When the reaction CH3C(O)2CHC(CH3)O* → CH3C(O)2CHC(CH2)O* + H* on Mo(110) is calculated with harmonic transition-state theory on optB88-vdW//rev-vdW-DF2 (remark: the same calculation in rev-vdW-DF2 missed its lab check on barriers), the log10(k_1/s⁻¹), forward step, T = 200 °C is 8.7, the log10(k_1/s⁻¹), forward step, T = 300 °C is 9.4, the log10(k_1/s⁻¹), forward step, T = 400 °C is 9.9 and the log10 of the reverse rate coefficient in s⁻¹ per surface site at 300 °C, for unit coverages of the reacting species is 5.0. When the Ni + Re system (two neutral atoms in free space) (most stable electronic state found) is calculated with scalar-relativistic r²SCAN, the highest occupied one-electron energy level at an internuclear separation of 0.8 Å is -4.77 eV, the highest occupied one-electron energy level at an internuclear separation of 0.9 Å is -4.75 eV, the highest occupied one-electron energy level at an internuclear separation of 1 Å is -4.65 eV, the highest occupied one-electron energy level at an internuclear separation of 1.1 Å is -4.50 eV, the highest occupied one-electron energy level at an internuclear separation of 1.2 Å is -4.31 eV and the highest occupied one-electron energy level at an internuclear separation of 1.3 Å is -4.12 eV. We ran PBEsol on HSE06 geometries on a substitutional silver impurity (Ag_{Si}) in diamond cubic silicon (charge -2, spin 1/2, about C1 symmetry, nucleus: Si with 4 Si at 2.36 to 2.37 Å, 5.84 Å from the atom with the most spin) and found that its spin-up minus spin-down electron count in the atom's Voronoi cell is 0.033 electrons. We ran DFT (r2SCAN) on a single N-for-O substitution in an amorphous InGaZnO4 model obtained by cooling at 3 K ps⁻¹ (on the oxygen site formerly bound to zinc at 1.96 Å, gallium at 2.02 Å and indium at 2.19 and 2.26 Å) (remark: a learned potential made the glass; not checked against measurements, and a related check on crystals missed; the RPA puts such levels lower in energy; one site in one model) and found that its (+1/−1) charge transition level below the CBM is 0.73 eV. We ran scalar-relativistic r²SCAN on an isolated pair of neutral Ta and Bi atoms (lowest electronic state found, head-on collision, by centre-of-mass energy) (remark: not checked against measurements; lacks spin-orbit coupling, which matters here) and found that its minimum interatomic separation R_min in a collision at 1 eV is 2.072 Å, its minimum interatomic separation R_min in a collision at 3 eV is 1.992 Å, its minimum interatomic separation R_min in a collision at 10 eV is 1.825 Å, its minimum interatomic separation R_min in a collision at 30 eV is 1.592 Å and its minimum interatomic separation R_min in a collision at 100 eV is 1.300 Å. We ran rev-vdW-DF2 on the band of the antisymmetric C-H stretch of CH3 bonded to N (the higher in wavenumber of 2 such; 2 modes per cell) at the reacting site after the step O-H* + SiMe2(NMe2)2 → O-SiMe2(NMe2)* + HNMe2 on α-cristobalite SiO2(101) with 4.9 single silanols per nm² (1.6 nm² cell) (remark: not checked against measurements; the product may have lower forms) and found that its IR intensity per cell from the dynamic dipole normal to the surface is 0.8 km/mol. When the reaction Hf(NEtMe)4 → Hf(NEtMe)3* + NEtMe* (Hf(NEtMe)4 = tetrakis(ethylmethylamido)hafnium) at a full inhibitor layer of (dimethylamino)trimethylsilane (bound by SiMe3(NMe2) → SiC5H14N* + ½ H2; 2.0 per nm²) on bare W(110) (1.48 nm² cell) is calculated with optB88-vdW//r²SCAN+rVV10 (remark: not checked against measurements; the inhibitors move aside, over an unknown barrier), the energy of the transition state with respect to the separated reactants is 1.44 eV, the change in transition-state energy due to the inhibitor (inhibited − uninhibited, most favorable site on each) is 4.12 eV and the reaction energy from the separated reactants to the adsorbed products is 0.56 eV. We ran scalar-relativistic r²SCAN on an isolated pair of neutral Pd and Cd atoms (lowest electronic state found, spin-unrestricted) (remark: spin-contaminated, so the true ground state's may differ) and found that its difference between the numbers of majority- and minority-spin electrons at 0.35 Å is 4 and its difference between the numbers of majority- and minority-spin electrons at 1.1 Å is 2. We ran r²SCAN-D4//ωB97X-D3(BJ) on electron-attachment-induced NH2 loss from gas-phase WO(NH2) giving WO⁻ (remark: not checked against measurements) and found that its thermochemical threshold at 0 K is 3.09 eV. When an adlayer of NH2 on N/Ti-terminated TiN(100) (1.07 nm² cell) is calculated with r²SCAN+rVV10//rev-vdW-DF2 (remark: not checked against measurements), the ΔE_f per adsorbate at 0.9 nm^-2 vs. NH3(g) and H2(g), mean is -0.47 eV, the ΔE_f per adsorbate at 3.7 nm^-2 vs. NH3(g) and H2(g), mean is -0.52 eV, the ΔE_f per adsorbate at 5.6 nm^-2 vs. NH3(g) and H2(g), mean is -0.53 eV, the ΔE_f per adsorbate at 7.5 nm^-2 vs. NH3(g) and H2(g), mean is -0.52 eV, the ΔE_f per adsorbate at 9.3 nm^-2 vs. NH3(g) and H2(g), mean is -0.49 eV and the ΔE_f per adsorbate at 11.2 nm^-2 vs. NH3(g) and H2(g), mean is -0.46 eV. We ran r²SCAN on r²SCAN+rVV10 geometries on a free-standing (210) slab of antipolar orthorhombic (Pbca) HfO2 with 8 cation layers (indexed with a = 10.0 Å, b = 5.2 Å, c = 5.0 Å, no adsorbates) (remark: not checked against measurements) and found that its surface energy per unit area (mean of both faces) is 1.80 J/m2, its total energy relative to the bulk m-phase (P21/c) is 556.3 meV per cation, its parent bulk phase energy with the monoclinic (P21/c) bulk set to zero is 44.1 meV per cation and its magnitude of the vacuum-level offset between the two faces is 0.00 eV. We ran DFT (r2SCAN) on an O atom (bonded to 2 In and 2 Zn; 3.48 Å from the defect) at an O vacancy holding two H (charge 0; as two H on metals; the missing O was bonded to 1 Ga and 3 Zn; nearest metals Zn at 2.0 Å, Zn at 2.1 Å, Ga at 2.6 Å, Zn at 2.8 Å and Zn at 3.3 Å) in amorphous multicomponent oxide with In, Ga and Zn cations in a mole ratio of 1:3:6 (remark: not checked against measurements; a learned potential made the glass; with the core hole its sign may differ) and found that its O 1s binding energy shift in the initial-state approximation, relative to the O mean in the pristine film is 0.04 eV and its O 1s binding energy shift without final-state effects, relative to the same atom in the absence of the defect is 0.11 eV.